amorphous Ta2O5 with 4.7 OH per nm², reaction [C6H5N]H* + Hf(NMe2)4 → [C6H5N]Hf(NMe2)3* + HNMe2 (Hf(NMe2)4 = tetrakis(dimethylamido)hafnium) at a full inhibitor layer of aniline (bound by aniline + OH* → C6H6N* + H2O; 3.9 per nm²), 1.27 nm² cell, gas at 10 Pa
functional: transition-state theory on rev-vdW-DF2//r²SCAN+rVV10
remark: not checked against measurements; from a constrained structure, not a true saddle; one patch of a glass that a learned potential made; the slab has a lower form; with estimated vibrations
activation energy for reaction out of the adsorbed state from the Arrhenius equation at 250 °C: 1.80 eV
log10[k(250 °C)/s⁻¹] for the adsorbed precursor state reacting: -8.8
log10 of the reactive sticking probability at 250 °C: -22.7

clean Ru(0001) surface, reaction Hf(MeCp)2Me(OMe) → Hf(MeCp)2(OMe)* + Me* (Hf(MeCp)2Me(OMe) = methoxo(methyl)bis(methylcyclopentadienyl)hafnium) at a full inhibitor layer of (dimethylamino)trimethylsilane (bound by SiMe3(NMe2) → SiC5H14N* + ½ H2; 1.9 per nm²), 1.57 nm² surface unit cell
functional: optB88-vdW//r²SCAN+rVV10
remark: not checked against measurements; a product has no bond to the surface, and might desorb; the inhibitors move aside, over an unknown barrier
energy of the adsorbed products relative to the separated reactants: 0.14 eV

substitutional nickel impurity on a host site 4.0 Å below the stepped (321) face of molybdenum
functional: rev-vdW-DF2
remark: this method missed its lab check on pure metals
substitution energy E<sub>sub</sub> (Ni from FM bulk Ni, Mo to bulk Mo): 0.82 eV

HfBr4 adsorbed on amorphous SiO2 with 4.1 OH per nm², coverage 0.69 per nm², intact
functional: HSE06-D3//r²SCAN+rVV10
remark: the same calculation in r2SCAN+rVV10 missed its lab check; distant slab atoms move, so it may depend on the cell's size; one small patch, and a learned potential made the glass; the surface is metastable, as it has a lower form
adsorption energy, defined as E(adsorbate/surface) − E(surface) − E(free adsorbate): -1.40 eV

gas-phase diatomic IrI dissociating to Ir + I
functional: CCSD(T)//ωB97X-D3(BJ)
remark: not checked against measurements; includes a large, rough spin-orbit shift
D_0: 2.56 eV

the reaction MoCp(NH)* + H* → Mo(NH)* + CpH* on Mo/N-terminated β-Mo2N(001)
functional: r²SCAN+rVV10//rev-vdW-DF2
remark: this method puts whole depositions too far uphill; the program warned about an electronic state
ΔE<sub>rxn</sub> (species adsorbed separately): 1.27 eV

free pair of neutral oxygen and nickel atoms, classical trajectories on the repulsive branch of the lowest potential curve found, at the stated c.m. energy
functional: scalar-relativistic LDA
remark: not checked against measurements
σ<sub>m</sub> at 100 eV: 2.01 Å²
σ<sub>m</sub> at 300 eV: 1.17 Å²
σ<sub>m</sub> at 1000 eV: 0.593 Å²
σ<sub>m</sub> at 3000 eV: 0.263 Å²

HCOOH* + Cl* → HCOO* + HCl* step on the (110) surface of W
functional: harmonic transition-state theory on r²SCAN+rVV10//rev-vdW-DF2
remark: the same calculation in rev-vdW-DF2 missed its lab check on barriers; a lower path, on which other bonds change too, may exist
log10 k<sub>fwd</sub> (s⁻¹ per site, unit coverages) at 200 °C: -2.5
log10 k<sub>fwd</sub> (s⁻¹ per site, unit coverages) at 300 °C: 0.4
log10 k<sub>fwd</sub> (s⁻¹ per site, unit coverages) at 400 °C: 2.4
log10 k<sub>b</sub> (s⁻¹ per site, unit coverages) at 300 °C: 10.2

Sb_Zr in a-Zr<sub>61</sub>Ni<sub>39</sub>, averaged over the different sites
functional: PBEsol on r²SCAN geometries
remark: not checked against measurements; a learned potential made the glass; only 2 sites gave a value
formation energy of the substitutional atom, bulk Sb and Zr references: -0.77 eV

amorphous indium gallium oxide (In:Ga = 1:5 in atomic ratio) with interstitial hydrogen, averaged over 5 sites surrounded by 2 Ga
functional: HSE06
remark: a learned potential made the glass; not checked against measurements; in r2SCAN it would probably ionise first at some sites
smallest activation energy for an elementary H jump between metal cations, charge state -1: 0.63 eV

O-site vacancy in amorphous quaternary In–Ga–Zn–O, In:Ga:Zn = 1:3:2
functional: DD-PBE0
remark: a learned potential made the glass; not checked against measurements
spread (σ) between samples of the ε(+2/0) level, each charge at its own most stable site: 0.20 eV

a-In–Ga–Zn–O with cation ratio In:Ga:Zn = 3:1:2, O atom (neighbours Zn at 2.00 Å (which has 4 O), Zn at 2.05 Å (4 O), In at 2.14 Å (5 O), In at 2.29 Å (4 O); 2.5 Å from the defect) at an O vacancy (charge +1; the missing O was bonded to 3 In and 1 Ga; nearest metals In at 2.0 Å, In at 2.2 Å, In at 2.3 Å, Ga at 2.9 Å and Zn at 3.2 Å)
functional: HSE06 on r²SCAN geometries
remark: not checked against measurements; a learned potential made the glass; this form is never the stable one in HSE06
Fermi contact coupling A<sub>iso</sub> of ¹⁷O: -84.0 MHz
smallest-magnitude ¹⁷O A-tensor principal component: -67.0 MHz
intermediate-magnitude ¹⁷O A-tensor principal component: -67.0 MHz
largest-magnitude ¹⁷O A-tensor principal component: -119 MHz

zinc-blende GaAs (F-43m), vacancy of Ga next to interstitial H, charge -1, spin 1/2, about Cs symmetry, nucleus: As with 4 Ga at 2.45 to 2.47 Å, 4.15 Å from the atom with the most spin, mean of 2 alike
functional: HSE06
remark: probably depends on the cell's size
integrated spin magnetization in the atom's Voronoi volume: 0.022 electrons
site-projected net spin of p character (PAW sphere): 0.013 electrons

hydrogenated amorphous silicon carbide (a-SiC:H, 42 at.% H, Si<sub>40</sub>C<sub>44</sub>H<sub>60</sub> cell), reaction Si-CH3 + HCl → Si-Cl + CH4 of one molecule with one Si-CH3 bond, at one 1.88 Å bond picked for a low transition state and as typical, with the attacked Si bonded to 4 C, and the leaving C to 3 H and 1 Si at angles of 106°, 108° and 120° to the bond
functional: PBE0-D3(BJ) on r²SCAN+rVV10 geometries
remark: barely checked against measurements; the glass is a bond-switching model; probably about 0.2 eV too low, to judge by coupled cluster on molecules; a higher saddle may lie on the way
TS energy (relative to the isolated molecule and bare glass): 1.17 eV
barrier to reaction from the molecule's energetically most favourable state beside the bond: 0.98 eV

cubic diamond (C), substitutional Nb dopant, global-minimum configuration found for each charge state
functional: DD-r²SCAN
acceptor level (0/-) above E<sub>v</sub>: 3.75 eV
dε(0/-1)/dP, referenced to the VBM: 2 meV/GPa
pressure coefficient of E<sub>C</sub> − ε(0/-1): 4 meV/GPa

the aqueous cleavage of the Si-O bond of Si(OH)3-OAl(OH)3⁻ (a cluster model of a silicate of Al) by acid hydrolysis with H3O⁺, 3 further explicit waters, etchant at 1 mol/L, associative path
functional: PBE0-D3(BJ)/SMD//B3LYP-D4
remark: this method missed its lab check; the metal has fewer neighbors than in many solids, so may react far more easily than its film; the metal may hold too few waters; forms with a further bridge, which can be much lower, were left out
maximum Gibbs energy rise from the reactants or any minimum to a later transition state at 25 °C: 85.8 kJ/mol
log10 of the Eyring rate constant per bond (s⁻¹) at 25 °C and 1 M etchant: -2.2